Formula & System & Functional & Remark & Result \\
\hline
free-standing (001) slab of polar orthorhombic (Pca21) HfO$_{2}$ with 3 cation layers & polar axis c, bare & r2SCAN+rVV10 & not checked against measurements; includes the effect of the field from its faces' net charge; it may have no barrier to the lower form; only metastable & slab energy in excess of the bulk crystal divided by the total area of both surfaces 2.694 J m⁻²; relative energy with the bulk monoclinic (P21/c) phase set to zero 1513.2 meV per cation; excess energy over the most stable geometry identified for the same slab 290 meV per cation \\
free-standing (111) slab of polar orthorhombic (Pca21) ZrO$_{2}$ with 2 cation layers & polar axis c, with 4 × (O replaced by 2 F) on each face per 46 Å² cell, faces named by its polarization as cut & LDA on r2SCAN+rVV10 geometries & not checked against measurements; the film left that phase as it relaxed, and what it became depends on the search; the phase may yet survive in DFT & area-normalized excess energy ΔE/2A (average of both faces, relative to the crystal and free HF and H$_{2}$O at 0 K) -1.123 J m⁻²; ΔE vs. bulk m-phase (P21/c) and free HF and H$_{2}$O at 0 K -761.5 meV per cation; E$_{sub}$ per substitution of 2 F for one O on the pristine slab, using HF and producing H$_{2}$O (negative when energetically favoured) -1.807 eV; vacuum level on the side the polarization points toward minus that on the opposite side 0.39 eV \\
substrate-free Hf$_{0.5}$Zr$_{0.5}$O$_{2}$ film 8 cation layers thick, cut parallel to the (112) plane of the tetragonal P42/nmc crystal & indexed on a 3.6 × 3.6 × 5.2 Å cell, Hf and Zr in alternate planes, with 5 H2O taken up on each face per 37 Å² cell & one-shot HSE06 on r2SCAN+rVV10 orbitals and geometries & not checked against measurements; the film left that phase as it relaxed, and what it became depends on the search & slab energy in excess of the bulk crystal and free H$_{2}$O at 0 K, divided by the total area of both surfaces -0.892 J m⁻²; E − E$_{ref}$ (ref.: bulk monoclinic P21/c with isolated H$_{2}$O at 0 K) -129.2 meV per cation \\